DFT results

| Formula | System | Method | Remark | Transition level above valence band of Si (0/-1) [eV] |
|---|---|---|---|---|
| SiO<sub>2</sub>/Si(001) (model 3) | Si dangling bond (backed by three Si, a centre of the Pb family) with Al in place of the Si near the interface, 0.9 Å from interface 1 on the Si side | HSE06 | one site in one model; one charge is only metastable; this method missed its lab check | 1.47 |